Calculated properties

At the DFT (r2SCAN) level, dysprosium ruthenium boride (Dy2RuB6) (Pbam) shows an unscreened Drude plasma frequency ħω_p of 1.69 eV, a lowest unscreened intraband plasma energy over electric-field directions of 1.28 eV, a lowest-energy plasmon of 19.83 eV, a solar absorptance αs (opaque) of 54 %, a visible light transmittance of a 10 nm film of 23 % and an energy width ΔE of the hyperbolic window of 0.00 eV. According to DFT (r2SCAN), CaAsO3 (Cmcm) has an unscreened Drude plasma frequency ħω_p of 3.93 eV, a lowest unscreened intraband plasma energy over electric-field directions of 0.19 eV, a lowest-energy plasmon of 3.40 eV, an interband absorption onset energy of 4.05 eV, a width of the transparent region above the plasmon frequency of 0.66 eV and a localized surface plasmon resonance quality factor −ε1/ε2 at 633 nm of 1.8. At the DFT (r2SCAN) level, intermetallic NbNi3Al2 (P4/mmm) shows an unscreened Drude plasma frequency ħω_p of 6.32 eV, a lowest unscreened intraband plasma energy over electric-field directions of 5.04 eV, a lowest-energy plasmon of 19.01 eV, a solar absorptance αs (opaque) of 40 %, a visible light transmittance of a 10 nm film of 33 % and an energy width ΔE of the hyperbolic window of 0.00 eV. At the DFT (r2SCAN) level, Y2PtSi3 (Fmmm) shows an unscreened Drude plasma frequency ħω_p of 3.40 eV, a lowest unscreened intraband plasma energy over electric-field directions of 2.75 eV, a lowest-energy plasmon of 15.18 eV, a solar absorptance αs (opaque) of 53 %, a visible light transmittance of a 10 nm film of 24 % and an energy width ΔE of the hyperbolic window of 0.00 eV. At the DFT (r2SCAN) level, intermetallic FeGa (R-3m) shows an unscreened Drude plasma frequency ħω_p of 3.56 eV, a lowest-energy plasmon of 17.51 eV, a localized surface plasmon resonance quality factor −ε1/ε2 at 633 nm of 0.21, a solar absorptance αs (opaque) of 39 %, a visible light transmittance of a 10 nm film of 20 % and an energy width ΔE of the hyperbolic window of 0.00 eV. According to DFT (r2SCAN), Y3As2S (P-3m1) has an unscreened Drude plasma frequency ħω_p of 4.38 eV, a lowest-energy plasmon of 1.39 eV, a width of the transparent region above the plasmon frequency of 0.29 eV, a solar absorptance αs (opaque) of 59 %, a visible light transmittance of a 10 nm film of 61 % and an energy width ΔE of the hyperbolic window of 0.00 eV. At the DFT (r2SCAN) level, Nb2VC2 (C2/m) shows an unscreened Drude plasma frequency ħω_p of 3.86 eV, a lowest unscreened intraband plasma energy over electric-field directions of 3.45 eV, a lowest-energy plasmon of 22.83 eV, a solar absorptance αs (opaque) of 44 %, a visible light transmittance of a 10 nm film of 24 % and an energy width ΔE of the hyperbolic window of 0.00 eV. At the DFT (r2SCAN) level, Sr3Ca12Mg (P4/mmm) shows an unscreened Drude plasma frequency ħω_p of 2.97 eV, a lowest unscreened intraband plasma energy over electric-field directions of 2.57 eV, a lowest-energy plasmon of 4.14 eV, a width of the transparent region above the plasmon frequency of 0.00 eV, a localized surface plasmon resonance quality factor −ε1/ε2 at 633 nm of 2.2 and a solar absorptance αs (opaque) of 25 %. According to DFT (r2SCAN), Hf6GeBi2 (P-62m) has an unscreened Drude plasma frequency ħω_p of 1.91 eV, a lowest-energy plasmon of 17.51 eV, a solar absorptance αs (opaque) of 45 %, a visible light transmittance of a 10 nm film of 18 %, an energy width ΔE of the hyperbolic window of 0.00 eV and an average interband ε₂ between 800 and 2500 nm of 32. According to DFT (r2SCAN), HfNbMo4 (Cmmm) has an unscreened Drude plasma frequency ħω_p of 6.28 eV, a lowest unscreened intraband plasma energy over electric-field directions of 5.02 eV, a lowest-energy plasmon of 10.94 eV, a solar absorptance αs (opaque) of 35 %, a visible light transmittance of a 10 nm film of 14 % and an energy width ΔE of the hyperbolic window of 0.00 eV. According to DFT (r2SCAN), LaYbZn2 (Fm-3m) has an unscreened Drude plasma frequency ħω_p of 3.94 eV, a lowest-energy plasmon of 10.73 eV, a localized surface plasmon resonance quality factor −ε1/ε2 at 633 nm of 0.09, a solar absorptance αs (opaque) of 37 %, a visible light transmittance of a 10 nm film of 23 % and an average interband ε₂ between 800 and 2500 nm of 37. According to DFT (r2SCAN), intermetallic Mg3ZrAu2 (Pmc2_1) has an unscreened Drude plasma frequency ħω_p of 3.50 eV, a lowest unscreened intraband plasma energy over electric-field directions of 3.02 eV, a lowest-energy plasmon of 12.09 eV, a localized surface plasmon resonance quality factor −ε1/ε2 at 633 nm of 0.42, a solar absorptance αs (opaque) of 32 % and a visible light transmittance of a 10 nm film of 22 %. According to DFT (r2SCAN), Heusler Ni2HfGa has an unscreened Drude plasma frequency ħω_p of 4.38 eV, a lowest-energy plasmon of 16.51 eV, a solar absorptance αs (opaque) of 47 %, a visible light transmittance of a 10 nm film of 30 % and an average interband ε₂ between 800 and 2500 nm of 28. At the DFT (r2SCAN) level, intermetallic TiV8Mo3 (P3m1) shows an unscreened Drude plasma frequency ħω_p of 3.13 eV, a lowest unscreened intraband plasma energy over electric-field directions of 2.04 eV, a lowest-energy plasmon of 10.18 eV, a solar absorptance αs (opaque) of 37 %, a visible light transmittance of a 10 nm film of 12 % and an energy width ΔE of the hyperbolic window of 0.00 eV. At the DFT (r2SCAN) level, intermetallic Sr2MgGa (Fm-3m) shows an unscreened Drude plasma frequency ħω_p of 4.13 eV, a lowest-energy plasmon of 10.21 eV, a localized surface plasmon resonance quality factor −ε1/ε2 at 633 nm of 0.42, a solar absorptance αs (opaque) of 37 %, a visible light transmittance of a 10 nm film of 28 % and an average interband ε₂ between 800 and 2500 nm of 24. At the DFT (r2SCAN) level, vanadium nickel germanide (VNi9Ge2) (P4/mmm) shows an unscreened Drude plasma frequency ħω_p of 2.05 eV, a lowest unscreened intraband plasma energy over electric-field directions of 1.45 eV, a lowest-energy plasmon of 17.51 eV, a localized surface plasmon resonance quality factor −ε1/ε2 at 633 nm of 0.35, a solar absorptance αs (opaque) of 33 % and a visible light transmittance of a 10 nm film of 15 %.